DFT results

Q: What does TASK give for a dangling bond on a Ga atom bonded to three N, with Cl added, near the interface of Si3N4 on the polar orientations of Al0.25Ga0.75N (0.6 Å into the Al0.25Ga0.75N from interface 1, the metal face, (0001), of Al0.25Ga0.75N against Si3N4) (remark: one site in one model; shallow levels aren't counted; a lower structure may be missing; the passivant also bonds to other atoms; the carrier is trapped on other atoms nearby)?
A: The preferred charge state in the p-type limit (Fermi level at the Al0.25Ga0.75N VBM) is 1 e and the most stable defect charge when the Fermi energy is at the bottom of the Al0.25Ga0.75N conduction band is 0.00 e.

Task: estimate the HISS result for an N vacancy with added Cl near the interface of Al2O3 on Al0.25Ga0.75N(0001) (1.5 Å into the Al0.25Ga0.75N from interface 1, the Ga face, (0001), of Al0.25Ga0.75N against Al2O3) (remark: one site in one model; shallow levels aren't counted).
Answer: preferred charge state in the p-type limit (Fermi level at the Al0.25Ga0.75N VBM) 2 e and most stable defect charge when the Fermi energy is at the bottom of the Al0.25Ga0.75N conduction band 0.00 e